A tin-on-scandium substitution (Sn_Sc) (site 1 of 3) in GaN₆Sc₅ in C2/m, #12 (1 out of 10) was studied in DFT (PBEsol), where its a equals 16.25 Å, its unit-cell parameter b equals 3.137 Å, its unit-cell edge length c equals 5.442 Å, its average distance from the dopant site to its 6 nearest neighbors equals 2.220 Å and its per-atom volume change ΔV/V0 equals 0.389 %.
A silicon-on-germanium substitution (Si_Ge) (next to 3 Ag and 6 Y) in AgGeY in P31m, #157 (1 out of 9) was studied in DFT (PBE), where its electronic density of states near the Fermi level (within about 0.4 eV) equals 0.185 states/eV per atom.